Calculated properties

According to HSE06-D3(BJ)//r²SCAN+rVV10, the reaction O-H* + Ru(EtCp)2 → O-Ru(EtCp)* + EtCpH (Ru(EtCp)2 = bis(ethylcyclopentadienyl)ruthenium) at a full inhibitor layer of butanethiol (bound by BuSH + OH* → C4H9S* + H2O; 3.3 per nm²) on a-HfO₂ (6.7 OH/nm²) (1.19 nm² cell) (remark: not checked against measurements; one patch of a glass that a learned potential made; the separated products may be too high) has an overall energy change of reaction from isolated reactants to isolated products of 1.08 eV.
According to r²SCAN+rVV10, the etch step (*O)4Si + H2O(g) → (*O)3Si(OH) + *OH (H2O breaking the Si-O back bond) on bare α-quartz SiO2(0001), closed by siloxane bridges (1.44 nm² cell) (remark: charges from the smooth valence density) has a net Bader charge on the atoms originating from the gas, with the products adsorbed of -0.13 e.
According to r²SCAN+rVV10, the reaction Ti-O + H2O → Ti-OH + H-O of one molecule with one Ti-O bond in TiO₂ in non-crystalline form (at one 1.77 Å bond picked as typical, with the attacked Ti bonded to 6 O, and the leaving O to 2 Ti at an angle of 155° to the bond, in the product) (remark: a learned potential made the glass; other bonds change too; the attacked bond doesn't fully break) has an interatomic distance from the attacked Ti center to the leaving-group O of 1.99 Å, a separation between the Ti under attack and the incoming molecule's O of 1.89 Å, a distance d(O–H) between the molecule's O and the H being transferred of 3.38 Å and an interatomic distance between the departing O and the migrating H of 0.98 Å.
At the HSE06 on r²SCAN geometries level, an O atom (bonded to 3 In and 1 Zn at 2.01 to 2.13 Å) in amorphous In-Ga-Zn-O (In:Ga:Zn = 2:1:1) (defect-free, quenched sample 2) (remark: such values missed their lab check; a learned potential made the glass) shows an oxygen-17 quadrupolar coupling C_Q of -1.63 MHz.
According to B2GP-PLYP-D3(BJ)//ωB97X-D3(BJ), the gas-phase dissociative ionization e⁻ + TeHMe → TeMe + H⁺ + 2 e⁻ (remark: not checked against measurements) has a thermodynamic energy threshold E_thr at 0 K of 16.17 eV.
At the HSE06 on r²SCAN+rVV10 geometries level, vacancy-compensated Si-doped rocksalt AlN (Si on 18.8% and vacancies on 6.25% of all cation sites) (stress-free, one quasi-random Al36Si9N48 cell) (remark: this method missed its lab check) shows a theoretical energy band gap (counting any defect levels) of 5.10 eV.
According to r2SCAN, an interstitial H atom (Hᵢ) in InP (in the lowest form on its migration path) (remark: this method missed its lab check) has an algebraically smallest eigenvalue of Pij, the elastic dipole tensor, in the +1 charge state with EF at the valence-band edge (positive if the crystal expands) of 5.1 eV, an intermediate principal value of the force dipole tensor (elastic dipole, positive for dilation of the crystal) in the +1 charge state, EF at the valence band top of 5.1 eV and a most positive principal value of the elastic dipole tensor for charge state +1, Fermi level pinned at the VBM (positive for an expansive defect) of 7.8 eV.
At the r²SCAN + T-matrix and Boltzmann transport level, a substitutional H impurity at the O site (H_O) in corundum (Al₂O₃) (charge -1, H relaxed off the site, like an interstitial beside a vacancy, no free-carrier scattering, 1e20 defects/cm³, 300 K, relaxation-time approximation) (remark: this method missed its lab check on dopants that give free carriers; the defect's scattering is probably a little low) shows an upper cutoff frequency for 50% of the cumulative phonon thermal conductivity of 4.5 THz and a cutoff phonon mean free path for 50% accumulation of κ_lat of 43 nm.
According to PBEsol, polar orthorhombic (Pca21) Hf₀.₅Zr₀.₅O₂ with Ti on 12.5% of the cation sites ((111) film at 0% biaxial strain, one quasi-random Hf14Zr14Ti4O64 cell, single domain, axis 1 the long one and 3 along the polarization as counted from fluorite) (remark: not checked against measurements) has an effective piezoelectric coefficient d33,f of a clamped film along the film normal of -3.52 pm/V.
According to PBEsol, the band of the symmetric Si-Cl stretch of Cl bonded to Si (mixed with the skeletal bend at Si bonded to C, two Cl and N; one mode per cell) at the reacting site after the step N-H* + Si(nPr)Cl3 → N-Si(nPr)Cl2* + HCl on NH₂/NH-terminated β-Si₃N₄(0001) (6.0 NH₂ nm⁻², 6.0 NH nm⁻²) (1.5 nm² cell) (remark: the product may have lower forms) has a d_avg of the bonds involved in the stretching mode of 2.081 Å.
According to r²SCAN+rVV10, the reaction Si-O + H2 → Si-H + H-O of one molecule with one Si-O bond in a-SiOC (9 at.% C, H-free, Si₄₂C₁₀O₆₄ supercell) (at one 1.63 Å bond picked as typical, with the attacked Si bonded to 4 O, and the leaving O to 2 Si at an angle of 134° to the bond, at the transition state) (remark: the glass is a bond-switching model) has an atoms-in-molecules (AIM) charge on the Si undergoing attack of 3.20 e, a Bader charge of the leaving oxygen of -1.56 e, an AIM charge on the attacking hydrogen atom from the reactant molecule of -0.61 e and a net Bader charge on the transferring H of 0.59 e.
According to r²SCAN ΔSCF on r²SCAN+rVV10 geometries, a Br atom (bonded to Ti, and to Cu of the surface; one of 2 alike) of intact adsorbed TiBr4 on pristine copper (111) substrate (coverage 1.14 per nm²) (remark: its lab check passed, but had no case like this) has a Br 3d5/2 core-electron binding energy (CEBE) from EF on a scale anchored to one measured line of 68.87 eV.
At the PBEsol level, Si:HfO₂ in the antipolar Pbca phase, 6.25 cation% Si (clamped to the polar phase's (111) plane at +1% biaxial strain, in its own lowest orientation, one quasi-random Hf30Si2O64 cell) (remark: not checked against measurements) shows a film energy relative to the polar orthorhombic phase (Pca2_1) film of 28.1 meV per formula unit.
At the RPBE on rescaled r²SCAN geometries level, a free-standing [100] nanowire (d = 0.64 nm) of Rh (space group No. 225) (9 atoms per repeat) (remark: functionals differ widely on its moments) shows a g(EF), electronic density of states per atom at the Fermi level of 2.64 states/(eV atom).
According to HSE06 on r²SCAN geometries, an O atom (bonded to 3 In and 1 Ga at 1.88 to 2.31 Å) in a-InGaZnO₄ (cooling rate 3 K/ps) (defect-free, quenched sample 2) (remark: such values missed their lab check; a learned potential made the glass) has an oxygen-17 quadrupolar coupling C_Q of -3.04 MHz.
According to PBEsol ΔSCF on r²SCAN+rVV10 geometries, a Mo atom (in ClMoO2; bonded to 2 O and Cl, and to 2 O of the surface) of the adsorbed product of the step MoO2Cl2 → MoO2Cl* + Cl* on beta-Ga₂O₃ (010) (clean surface) (coverage 0.73 per nm²) (remark: its lab check passed, but had no case like this; the surface is metastable, as it has a lower form; its calibration, in a metal, may not carry over; the product may have lower forms; less sure, as electrons probably drifted into a level that the hole pulls down; functionals disagree widely; less sure for a transition metal in a compound) has a Mo 3d5/2 core-level binding energy (CLBE, from the surface's pre-adsorption vacuum level, aligned to one measured peak) of 237.93 eV.
According to r²SCAN+rVV10, a shorted capacitor of wurtzite Al0.67Sc0.33N (0001) on Pt(111) and under Ti-ended TiN(111) (8 cation planes thick, ordered alloy with zigzag chains of the rarer cation, fcc Pt and rock-salt TiN strained to fit the film, abrupt single-domain model, polarized toward the top interface, at the interface that the polarization points away from) (remark: not checked against measurements; the top electrode is strained by up to 5.6%) has a distance along the interface normal from the film's last cations to the 1st electrode layer of 2.57 Å, a buckling Δz of the first electrode plane of 0.40 Å, a Bader charge per unit area of the electrode half nearer the interface of 0.60 e/nm², a Bader atomic charge averaged over the film's outermost N atoms of -1.83 e and a largest outward offset of the film's N from its terminal cation layer of 0.49 Å.
According to r2SCAN, RuSb (space group No. 62) (r2SCAN structure, axes b < a < c) has an areal ballistic conductance for transport normal to the (001) plane of 0.554 ×10¹⁵ S/m², an areal ballistic conductance for transport normal to the (100) plane of 0.537 ×10¹⁵ S/m², an areal ballistic conductance for transport normal to the (010) plane of 0.693 ×10¹⁵ S/m², an areal ballistic conductance for transport normal to the (110) plane of 0.681 ×10¹⁵ S/m², an areal ballistic conductance for transport normal to the (101) plane of 0.515 ×10¹⁵ S/m² and an areal ballistic conductance for transport normal to the (011) plane of 0.700 ×10¹⁵ S/m².
According to r²SCAN+rVV10, CoCp(CO)2 adsorbed on Si(100)-(2×1), with one Cl on each dimer atom (coverage 0.85 per nm², intact) (remark: not checked against measurements) has an adsorption energy (negative if bound) of -0.45 eV.
At the PBEsol level, GaN (space group P63mc) (wurtzite structure, in uniaxial strain normal to (0001), lateral lattice held) shows a true stress at 1.2% tensile strain of 4.46 GPa, a true stress at 3% tensile strain of 10.8 GPa, a true stress at 6% tensile strain of 20.2 GPa, a true stress at 9% tensile strain of 27.6 GPa, a true stress at 12% tensile strain of 32.0 GPa and a true stress at 13.3% tensile strain of 32.3 GPa.
At the optB88-vdW//rev-vdW-DF2 level, the reaction Ir(EtCp)(cod)* → Ir(cyclo[C(CHCH3)CHCHCHCH])(cod)* + H* on Si-terminated IrSi(011) (axes b < a < c) (cod: 1,5-cyclooctadiene) (remark: the same calculation in rev-vdW-DF2 missed its lab check; the barrier may be too low, as DFT didn't follow the whole path; the barrier may be far too high, as the path may not begin at the reactant's lowest pose) shows a reaction barrier measured from the adsorbed reactant of 1.07 eV and a transition-state energy relative to the gas-phase reactant of -0.43 eV.
At the RPBE on r²SCAN+rVV10 geometries level, single Ir atom on free-standing monolayer 1H-MoS₂ with a V_MoS3 vacancy complex (one Mo and three neighbouring S, cut from the upper face) (remark: the same calculation in r2SCAN+rVV10 missed its lab check; the top is a crossing of two electronic states) shows an ETS (through-sheet penetration, free atom = 0) of -7.14 eV and a saddle-point energy for permeation through the sheet, relative to an adatom on the pristine sheet of -4.70 eV.
At the transition-state theory on r²SCAN+rVV10 (no better than guessing on published processes) level, the initial uptake of HfCl4 after the inhibitor trimethoxy(propyl)silane (100 Pa; a full layer wherever it stays) on amorphous Si₃N₄ surface with 4.3 NH₂ and 4.3 NH groups per nm², as against an amorphous SiO₂ surface with 4.1 OH groups per nm² (precursor at 10 Pa) (remark: this method missed its lab check on sticking probabilities; first steps on ideal surfaces, not a film's selectivity; one patch of a glass that a learned potential made; the slab has a lower form; this approach missed its lab check on selectivity; uptake on Si3N4 may be too high) shows an orders of magnitude by which the uptake rate on Si₃N₄ exceeds that on SiO₂ at 150 °C of 0.0, an orders of magnitude by which the uptake rate on Si₃N₄ exceeds that on SiO₂ at 250 °C of 0.0 and an orders of magnitude by which the uptake rate on Si₃N₄ exceeds that on SiO₂ at 350 °C of 0.0.
At the r2SCAN level, a substitutional Ru impurity at the Be site (Ru_Be) in bromellite (BeO) (remark: the spin is unsure) shows a number of singly occupied orbitals in the +3 charge state of 1, a number of singly occupied orbitals in the +2 charge state of 0.0, a number of singly occupied orbitals in the +1 charge state of 1, a number of singly occupied orbitals in the 0 charge state of 2, a number of singly occupied orbitals in the -1 charge state of 3 and a number of singly occupied orbitals in the -2 charge state of 2.